First-principles data

When ULi4O5 in I4/m, tetragonal (+2.25% biaxial strain in the (001) plane, other dimensions held) is calculated with PBEsol, the calculated electronic band gap is 2.13 eV.
We ran PBEsol+DMFT on FeRbCl3 in Pm-3m, cubic and found that its calculated electronic band gap is 3.57 eV.